First-principles data

triclinic PbV2P4O14 (space group P-1), fixed CdV2P4O14 cell by PBE => average nearest-neighbor distance 1.618 Å, average distance from the Pb site to its 6 nearest neighbors 2.650 Å
GaIn3N4 (space group P3m1), on the lattice of GaY3N4 by PBE => average nearest-neighbor distance 2.150 Å, average distance from the In site to its 4 nearest neighbors 2.242 Å
trigonal titanium tin selenide (TiSnSe4) (space group P3m1), fixed TiSnS4 cell by PBE+D3(BJ) => average nearest-neighbor distance 2.588 Å, average distance from the Se site to its 3 nearest neighbors 2.589 Å
tetragonal GeSiO4 (space group I4_1md), +1% axial strain along [110] at fixed cross-section by PBEsol => average nearest-neighbor distance 1.792 Å, shortest Si–neighbor distance in the first coordination shell 1.769 Å, longest Si bond length in the first coordination shell 1.874 Å
VSeTe, atomically thin sheet, biaxial strain ε∥ = -0.5% by PBE => average nearest-neighbor distance 2.570 Å, out-of-plane distance between the outermost atoms 3.545 Å, shortest V–neighbor distance in the first coordination shell 2.500 Å, longest V bond length in the first coordination shell 2.713 Å
cubic Ca3NBi (space group Pm-3m), fixed Sr3NBi cell by r2SCAN => average nearest-neighbor distance 2.832 Å, average distance from the Ca site to its 2 nearest neighbors 2.615 Å
monoclinic TaNb5AsP5 (space group Cm), +2.25% [001]/[010] shear strain by PBEsol => average nearest-neighbor distance 2.505 Å, shortest P–neighbor distance in the first coordination shell 2.494 Å, longest P bond length in the first coordination shell 2.574 Å
orthorhombic manganese(II) selenide (space group Cmc2_1), +2% axial strain along [010] at fixed cross-section by PBEsol => average nearest-neighbor distance 2.476 Å, shortest Se–neighbor distance in the first coordination shell 2.476 Å, longest Se bond length in the first coordination shell 2.487 Å
Sb2Te3, sheet, +0.5% biaxial strain in its plane by LDA => average nearest-neighbor distance 3.002 Å, out-of-plane distance between the outermost atoms 7.284 Å, shortest Te–neighbor distance in the first coordination shell 2.971 Å, longest Te bond length in the first coordination shell 3.126 Å
Sc2AlGaO6 (space group R3), on the lattice of In2AlGaO6 by PBE => average nearest-neighbor distance 2.013 Å, average distance from the Sc site to its 6 nearest neighbors 2.168 Å
orthorhombic Pd2GeSi (space group Pmc2_1), ε_biax = +3% in the (001) plane, all other strains zero by PBEsol => average nearest-neighbor distance 2.472 Å, shortest Si–neighbor distance in the first coordination shell 2.431 Å, longest Si bond length in the first coordination shell 2.936 Å
cubic calcium titanium manganese oxide (Ca2TiMnO6) (space group Fm-3m), fixed Sr2TiMnO6 cell by PBEsol => average nearest-neighbor distance 2.055 Å, average distance from the Ca site to its 12 nearest neighbors 2.708 Å
orthorhombic Hf2N2O (space group Cmc2_1), fixed Ti2N2O cell by PBE => average nearest-neighbor distance 1.965 Å, average distance from the Hf site to its 4 nearest neighbors 1.999 Å
HfZr2TiO8 (space group C222), +1.6% uniaxial strain along [001], other dimensions held by PBEsol => average nearest-neighbor distance 2.017 Å, shortest Zr–neighbor distance in the first coordination shell 2.046 Å, longest Zr bond length in the first coordination shell 2.165 Å
orthorhombic intermetallic AgCo3 (space group Pmmm), fixed FeCo3 cell by PBEsol => average nearest-neighbor distance 2.324 Å, average distance from the Ag site to its 12 nearest neighbors 2.509 Å
monoclinic RbFePBr (space group Cc), +3% axial strain along [001] at fixed cross-section by PBEsol (remark: doubtful) => average nearest-neighbor distance 2.501 Å, shortest Rb–neighbor distance in the first coordination shell 3.442 Å, longest Rb bond length in the first coordination shell 3.912 Å
Tl2Y2S3O (space group Pm), +2% biaxial strain in the (001) plane, other dimensions held by PBEsol => average nearest-neighbor distance 2.616 Å, shortest Y–neighbor distance in the first coordination shell 2.179 Å, longest Y bond length in the first coordination shell 2.262 Å
cubic caesium silver antimony chloride, -3% axial strain along [001] at fixed cross-section by PBE => average nearest-neighbor distance 2.871 Å, shortest Sb–neighbor distance in the first coordination shell 2.647 Å, longest Sb bond length in the first coordination shell 2.668 Å
Cd2Bi (space group P63/mmc), on the lattice of In2Bi by PBEsol => average nearest-neighbor distance 3.181 Å, mean distance between the Cd site and its first-shell neighbors 3.444 Å
Ta2WMo2C5 (space group P3m1), +3% biaxial strain in the (0001) plane, other dimensions held by PBEsol => average nearest-neighbor distance 2.231 Å, shortest C–neighbor distance in the first coordination shell 2.204 Å, longest C bond length in the first coordination shell 2.314 Å
niobium(IV) oxide, atomically thin sheet, uniaxially strained by +1.6% along a shortest lattice vector by PBEsol (remark: doubtful: the cells may differ in a second way, such as a distortion that only some of them made, so their differences needn't come from the stated change) => average nearest-neighbor distance 2.059 Å, shortest O–neighbor distance in the first coordination shell 2.059 Å, longest O bond length in the first coordination shell 2.087 Å, in-plane lateral strain -0.903 %
monoclinic Hg4SSe3 (space group Pm), fixed Cd4SSe3 cell by PBEsol => average nearest-neighbor distance 2.579 Å, average distance from the Hg site to its 4 nearest neighbors 2.610 Å
monoclinic intermetallic WCo5 (space group P2/m), fixed WMo5 cell by PBEsol => average nearest-neighbor distance 2.643 Å, average distance from the Co site to its 8 nearest neighbors 2.728 Å
alpha-ThSi2-type lanthanum disilicide, +4.5% [110]/[001] shear strain by r2SCAN => average nearest-neighbor distance 2.592 Å, shortest Si–neighbor distance in the first coordination shell 2.334 Å, longest Si bond length in the first coordination shell 2.468 Å